According to mBJ, Zn2SnSiO6 (R3) ((0001) in-plane biaxial strain of +2.4%) has an electron effective mass of 0.35 mₑ.
At the DFT (PBEsol) level, YScIn2Al2N6 (P3m1) (uniaxial strain ∥ [0001]: +1%, transverse dimensions constant) shows an electron effective mass of 0.51 mₑ.